Calculated properties

Ar/1H-MoSe2 (one Ar atom, pristine free-standing monolayer) was studied in transition-state theory on HSE06-D3(BJ) on r²SCAN+rVV10 geometries (remark: not checked against measurements; rough, by a factor of ten or more; no tunnelling), where its log10 of the permeation rate per pore in s⁻¹ from the gas at 1 bar and 25 °C equals -183.5 and its log10 of the permeation rate per pore in s⁻¹ from the gas at 1 bar and 400 °C equals -78.2.
an isolated pair of neutral Ca and Ag atoms (lowest electronic state found, the interaction energy over the bare nuclei's repulsion) was studied in scalar-relativistic r²SCAN (remark: not checked against measurements), where its screening function φ(0.6 Å) equals 0.0424, its screening function φ(0.7 Å) equals 0.0285, its screening function φ(0.8 Å) equals 0.0191, its screening function φ(0.9 Å) equals 0.0131, its screening function φ(1 Å) equals 0.00927 and its screening function φ(1.1 Å) equals 0.00662.
Within HSE06 hybrid DFT, an O vacancy with added 2 H near the interface of amorphous HfO2 on amorphous In2O3 (0.0 Å into the amorphous HfO2 from interface 1) (remark: one site in one model; the passivant doesn't stay bonded at the defect; its depth differs with its charge) is found to have a net spin moment, q = +4 of 0.00 Bohr magnetons.
H2O adsorbed on amorphous Al2O3 with 7.2 OH per nm² (coverage 0.90 per nm², intact) was studied in r²SCAN+rVV10 (remark: one small patch, and a learned potential made the glass; the surface is metastable, as it has a lower form), where its net charge of the adsorbed species by Bader partitioning equals -0.05 e and its vacuum level shift upon adsorption equals -0.51 eV.